Computed values

Crystal & Space group & Functional & Result \\
\hline
Sn₂PbGeSi₈ & Cm & PBEsol & mean distance from Sn to its 4 nearest neighbours 2.563 Å; mean distance from Pb to its 4 nearest neighbours 2.618 Å \\
Sn₂PbSi₃Ge₆ & Cm & PBEsol & mean distance from Sn to its 4 nearest neighbours 2.615 Å; mean distance from Pb to its 4 nearest neighbours 2.662 Å \\
Sn₂GeSi₂₁ & Cm & PBEsol & mean distance from Sn to its 4 nearest neighbours 2.531 Å; mean distance from Ge to its 4 nearest neighbours 2.370 Å \\
ordered Sn₀.₅Si₀.₅O₂ & P2₁ & PBE & mean distance from Sn to its 4 nearest neighbours 1.975 Å \\
ordered Si₀.₅Sn₀.₃₇₅Ge₀.₁₂₅ & Fmm2 & PBE & mean distance from Sn to its 4 nearest neighbours 2.675 Å \\
HfSn3Ge2Si2O16 & C2 & PBEsol & mean distance from Sn to its 4 nearest neighbours 2.090 Å; mean distance from Hf to its 4 nearest neighbours 2.113 Å \\
Ge₂SnSiO₈ & P1 & PBEsol & mean distance from Sn to its 4 nearest neighbours 1.942 Å \\
SnGeSi₂O₈ & C2 & PBEsol & mean distance from Sn to its 4 nearest neighbours 1.945 Å; mean distance from Ge to its 4 nearest neighbours 1.742 Å \\